Computed values

At the HISS level, Mg3GaO [Pm-3m, #221] shows a lowest optical phonon at the zone centre (negative if imaginary) of 170.4 cm⁻¹.
At the HSE06 level, Li4SrSb2 [R-3m] (+4.5% shear strain between [1-100] and [0001]) shows a lowest optical phonon at the zone centre (negative if imaginary) of 65.18 cm⁻¹.
At the HSE06 level, MgZr3 [I4/mmm] (-1.5% biaxial strain in the (001) plane) shows a lowest optical phonon at the zone centre (negative if imaginary) of 79.64 cm⁻¹.
At the r2SCAN+D3(BJ) level, RbNaTeCl6 [P312, #149] (-3.6% uniaxial strain along [1-100]) shows a lowest optical phonon at the zone centre (negative if imaginary) of 11.64 cm⁻¹, a mean electronic relative permittivity of 2.855 and a long-wavelength refractive index (mean over directions) of 1.690.
According to HSE06, Rh5Ag [P4/mmm, #123] (at 4 GPa) has a lowest optical phonon at the zone centre (negative if imaginary) of 83.87 cm⁻¹.
According to vdW-DF2, spinel Mg2GeO4 (-1.5% uniaxial strain along [001]) has a lowest optical phonon at the zone centre (negative if imaginary) of 195.7 cm⁻¹.
According to PBEsol, LiZnAsO4 [I-4, #82] has a lowest optical phonon at the zone centre (negative if imaginary) of 158.7 cm⁻¹, a mean electronic relative permittivity of 3.066, a long-wavelength refractive index (mean over directions) of 1.751 and a birefringence (extraordinary less ordinary index) of 0.044.
At the r2SCAN+D3(BJ)-ATM level, Mg2GeSiSb4 [I-4, #82] shows a lowest optical phonon at the zone centre (negative if imaginary) of 50.51 cm⁻¹.
At the PBEsol level, CaAu2AgZn2 [P-3m1, #164] (-3% biaxial strain in the (0001) plane, other dimensions held) shows a lowest optical phonon at the zone centre (negative if imaginary) of 65.31 cm⁻¹.
According to PET-MAD-S 1.6 (machine-learned potential), In3GaSb4 [Pmm2] has a lowest optical phonon at the zone centre (negative if imaginary) of 44.18 cm⁻¹, a mean lattice thermal conductivity at 300 K of 11.01 W/(m K) and a mean lattice thermal conductivity at 300 K with a single isotope of each element of 11.07 W/(m K).
At the PET-MAD-S 1.6 (machine-learned potential) level, Rh2Ni2Mg3In [Fmmm] shows a lowest optical phonon at the zone centre (negative if imaginary) of 66.28 cm⁻¹.
According to MACE-MPA-0 (machine-learned potential), MnNi7 [Fm-3m, #225] (-1.5% biaxial strain in the (001) plane) has a lowest optical phonon at the zone centre (negative if imaginary) of 121.0 cm⁻¹.